Simulation summary

Formula, Space group, Case, Theory, Result, observed
2H β-gallium(II) selenide, -, uniaxial strain ε = -1% along [0001], rev-vdW-DF2, strong-absorption edge at α = 10 × 10⁴ cm⁻¹ 2.614 eV; reflectance at 589 nm 30.66 %; n(589 nm) 3.472; imaginary refractive index (589 nm) 0.173; n(193 nm) 2.117; imaginary refractive index (193 nm) 2.518, unstrained GaSe (phase not stated): refractive index 3 (at 514 nm)
La₂LiO₆Ru, "P2₁/c, No. 14", -, r2SCAN, strong-absorption edge at α = 10 × 10⁴ cm⁻¹ 2.340 eV; reflectance at 589 nm 24.66 %; n(589 nm) 2.970; imaginary refractive index (589 nm) 0.097; n(193 nm) 2.292; imaginary refractive index (193 nm) 1.234, -
ordered K₂Na₀.₅Li₀.₅BP₂, "Cm, No. 8", -, v2-sregTM, strong-absorption edge at α = 10 × 10⁴ cm⁻¹ 2.461 eV; reflectance at 589 nm 23.68 %; n(589 nm) 2.895; imaginary refractive index (589 nm) 0.029; n(193 nm) 1.688; imaginary refractive index (193 nm) 1.369, -
coesite (silicon dioxide), -, -, GW (G₀W₀@r2SCAN), strong-absorption edge at α = 10 × 10⁴ cm⁻¹ 10.64 eV; reflectance at 589 nm 4.102 %; n(589 nm) 1.508; imaginary refractive index (589 nm) 0.000; n(193 nm) 1.579; imaginary refractive index (193 nm) 0.000, "refractive index 1.59 (coesite, at 589 nm, single listed index)"
BIT, "I4/mmm, No. 139", -, TASK, strong-absorption edge at α = 10 × 10⁴ cm⁻¹ 4.212 eV; reflectance at 589 nm 18.77 %; n(589 nm) 2.529; imaginary refractive index (589 nm) 0.000; n(193 nm) 2.750; imaginary refractive index (193 nm) 1.587, Bi4Ti3O12 (phase not stated): refractive index 2.6725 (at 589 nm)
I₂La₂Pb, "R3̄m, No. 166", under biaxial strain of +1% in the (001) plane, LDA, strong-absorption edge at α = 10 × 10⁴ cm⁻¹ 0.610 eV; reflectance at 589 nm 26.55 %; n(589 nm) 2.283; imaginary refractive index (589 nm) 1.286; n(193 nm) 1.020; imaginary refractive index (193 nm) 1.718, -
Zn2Hg2Se3S, Pm, -, Hartree-Fock, strong-absorption edge at α = 10 × 10⁴ cm⁻¹ 7.558 eV; reflectance at 589 nm 11.05 %; n(589 nm) 1.996; imaginary refractive index (589 nm) 0.000; n(193 nm) 2.304; imaginary refractive index (193 nm) 0.000, -
O₆Sc₃Y, "R3̄, No. 148", -, HSE06, strong-absorption edge at α = 10 × 10⁴ cm⁻¹ 6.281 eV; reflectance at 589 nm 9.784 %; n(589 nm) 1.910; imaginary refractive index (589 nm) 0.000; n(193 nm) 2.590, -
ordered AgCNTe₀.₇₅S₀.₂₅, "Pm, No. 6", under biaxial strain of +4.5% in the (001) plane, HSE06, strong-absorption edge at α = 10 × 10⁴ cm⁻¹ 3.365 eV; reflectance at 589 nm 13.13 %; n(589 nm) 2.137; n(193 nm) 1.535; imaginary refractive index (193 nm) 1.250, -
cadmium titanium oxide, "Pnma, No. 62", "+1.6% [001] uniaxial strain, lateral dimensions fixed", PBEsol, strong-absorption edge at α = 10 × 10⁴ cm⁻¹ 2.544 eV; reflectance at 589 nm 27.26 %; n(589 nm) 3.185; imaginary refractive index (589 nm) 0.001; n(193 nm) 1.929; imaginary refractive index (193 nm) 1.284, -
CClN, I4mm, at 2 GPa, HSE06+D3, strong-absorption edge at α = 10 × 10⁴ cm⁻¹ 7.800 eV; reflectance at 589 nm 5.826 %; n(589 nm) 1.636; imaginary refractive index (589 nm) 0.000; n(193 nm) 1.943; imaginary refractive index (193 nm) 0.000, -
Mg2SnSiN4, I-42m, -0.5% uniaxial strain along [001], DSH, strong-absorption edge at α = 10 × 10⁴ cm⁻¹ 4.744 eV; reflectance at 589 nm 13.00 %; n(589 nm) 2.128; imaginary refractive index (589 nm) 0.000; n(193 nm) 2.778; imaginary refractive index (193 nm) 0.755, -
ordered FrNa₀.₅Li₀.₅Se, "P4̄m2, No. 115", uniaxial strain ε = -1.5% along [100], sX-LDA, strong-absorption edge at α = 10 × 10⁴ cm⁻¹ 3.414 eV; reflectance at 589 nm 15.54 %; n(589 nm) 2.302; imaginary refractive index (589 nm) 0.001; n(193 nm) 1.551; imaginary refractive index (193 nm) 1.310, -
tungstic oxide, "P6₃22, No. 182", -, HSE06, strong-absorption edge at α = 10 × 10⁴ cm⁻¹ 3.051 eV; reflectance at 589 nm 24.05 %; n(589 nm) 2.925; imaginary refractive index (589 nm) 0.000; n(193 nm) 1.112; imaginary refractive index (193 nm) 1.842, "WO3 (P21/c): refractive index 2.5 (single crystal, 298 K, mean of principal indices, modified Chaulnes method)"
MgO₆Sc₂Sn, "P3̄m1, No. 164", -, SCAN0, strong-absorption edge at α = 10 × 10⁴ cm⁻¹ 5.704 eV; reflectance at 589 nm 9.953 %; n(589 nm) 1.922; imaginary refractive index (589 nm) 0.000; n(193 nm) 2.216; imaginary refractive index (193 nm) 0.321, -
CdF₃Na, "R3c, No. 161", uniaxial strain ε = -1% along [112̄0], r2SCAN, strong-absorption edge at α = 10 × 10⁴ cm⁻¹ 5.625 eV; reflectance at 589 nm 3.433 %; n(589 nm) 1.455; imaginary refractive index (589 nm) 0.000; n(193 nm) 1.617; imaginary refractive index (193 nm) 0.260, -
Li6Pb4TaNbN8, C2, on the lattice of Li6Ba4TaNbN8, HSE06, strong-absorption edge at α = 10 × 10⁴ cm⁻¹ 2.555 eV; reflectance at 589 nm 29.06 %; n(589 nm) 3.338; imaginary refractive index (589 nm) 0.023; n(193 nm) 1.938; imaginary refractive index (193 nm) 2.341, -
CaPbTe2, P4/mmm, -, HSE06, strong-absorption edge at α = 10 × 10⁴ cm⁻¹ 1.867 eV; reflectance at 589 nm 49.78 %; n(589 nm) 5.438; imaginary refractive index (589 nm) 1.364; n(193 nm) 1.248; imaginary refractive index (193 nm) 2.061, -
ordered Cs₀.₅K₀.₅CaAs, "P4mm, No. 99", -, MVS, strong-absorption edge at α = 10 × 10⁴ cm⁻¹ 2.908 eV; reflectance at 589 nm 19.14 %; n(589 nm) 2.555; imaginary refractive index (589 nm) 0.000; n(193 nm) 0.932; imaginary refractive index (193 nm) 1.331, -
InGaN2, P-3m1, -, TASK, strong-absorption edge at α = 10 × 10⁴ cm⁻¹ 3.843 eV; reflectance at 589 nm 22.31 %; n(589 nm) 2.790; imaginary refractive index (589 nm) 0.032; n(193 nm) 3.171; imaginary refractive index (193 nm) 1.854, -
FHZn, "Pmn2₁, No. 31", at the lattice parameters of MgHF, HSE06, strong-absorption edge at α = 10 × 10⁴ cm⁻¹ 4.544 eV; reflectance at 589 nm 9.246 %; n(589 nm) 1.874; imaginary refractive index (589 nm) 0.000; n(193 nm) 1.388; imaginary refractive index (193 nm) 0.712, -
AuClS₂, "C222₁, No. 20", uniaxial strain ε = -1% along [100], HSE06+D3, strong-absorption edge at α = 10 × 10⁴ cm⁻¹ 1.989 eV; reflectance at 589 nm 36.46 %; n(589 nm) 3.857; imaginary refractive index (589 nm) 0.831; n(193 nm) 2.072; imaginary refractive index (193 nm) 0.867, -
FeCuC5N6O, I4mm, -, PBEsol, strong-absorption edge at α = 10 × 10⁴ cm⁻¹ 2.979 eV; reflectance at 589 nm 10.54 %; n(589 nm) 1.960; imaginary refractive index (589 nm) 0.043; n(193 nm) 1.939; imaginary refractive index (193 nm) 0.889, -
AgAl₂LiSe₈Sn₂, "Imm2, No. 44", -, LDA, strong-absorption edge at α = 10 × 10⁴ cm⁻¹ 2.008 eV; reflectance at 589 nm 30.01 %; n(589 nm) 3.338; imaginary refractive index (589 nm) 0.508; n(193 nm) 1.593; imaginary refractive index (193 nm) 2.051, -
Cl₂I₂K₂Mg, "I4/mmm, No. 139", 1.5 GPa, QSGW, strong-absorption edge at α = 10 × 10⁴ cm⁻¹ 8.150 eV; reflectance at 589 nm 6.589 %; n(589 nm) 1.691; imaginary refractive index (589 nm) 0.000; n(193 nm) 1.934; imaginary refractive index (193 nm) 0.000, -
oxygen, "P4₂/mnm, No. 136", 2 GPa, SOGGA, strong-absorption edge at α = 10 × 10⁴ cm⁻¹ 6.206 eV; reflectance at 589 nm 3.620 %; n(589 nm) 1.470; imaginary refractive index (589 nm) 0.000; n(193 nm) 2.161; imaginary refractive index (193 nm) 0.425, O2 (solid) at ambient pressure: refractive index 1.25 (4 K)
lead(II) pyrophosphate, "C2/m, No. 12", -, HSE06, strong-absorption edge at α = 10 × 10⁴ cm⁻¹ 5.497 eV; reflectance at 589 nm 8.845 %; n(589 nm) 1.847; imaginary refractive index (589 nm) 0.000; n(193 nm) 2.345; imaginary refractive index (193 nm) 0.579, -
LiNaRaS₄Sn, "I4̄, No. 82", -, M06-2X, strong-absorption edge at α = 10 × 10⁴ cm⁻¹ 6.161 eV; reflectance at 589 nm 10.41 %; n(589 nm) 1.953; imaginary refractive index (589 nm) 0.000; n(193 nm) 2.947; imaginary refractive index (193 nm) 0.520, -
chalcopyrite silver aluminum diselenide, -, -, HSE03, strong-absorption edge at α = 10 × 10⁴ cm⁻¹ 3.592 eV; reflectance at 589 nm 20.55 %; n(589 nm) 2.658; imaginary refractive index (589 nm) 0.011; n(193 nm) 2.370; imaginary refractive index (193 nm) 1.473, refractive index 2.47 (chalcopyrite)
Ag₃AsK₃Sb, "R3m, No. 160", 4.5 GPa, PBEsol, strong-absorption edge at α = 10 × 10⁴ cm⁻¹ 1.495 eV; reflectance at 589 nm 49.04 %; n(589 nm) 4.138; imaginary refractive index (589 nm) 2.466; n(193 nm) 1.231; imaginary refractive index (193 nm) 1.192, -
xenon, "Im3̄m, No. 229", 1.5 GPa, LDA, strong-absorption edge at α = 10 × 10⁴ cm⁻¹ 6.745 eV; reflectance at 589 nm 9.066 %; n(589 nm) 1.862; imaginary refractive index (589 nm) 0.000; n(193 nm) 2.453; imaginary refractive index (193 nm) 0.089, "Xe (solid, Fm-3m) at ambient pressure: refractive index 1.443 (at 546.1 nm, solid at the triple point)"
O₈V₂W, "P1, No. 1", -, HSE06, strong-absorption edge at α = 10 × 10⁴ cm⁻¹ 4.269 eV; reflectance at 589 nm 17.82 %; n(589 nm) 2.461; imaginary refractive index (589 nm) 0.000; n(193 nm) 2.051; imaginary refractive index (193 nm) 1.721, -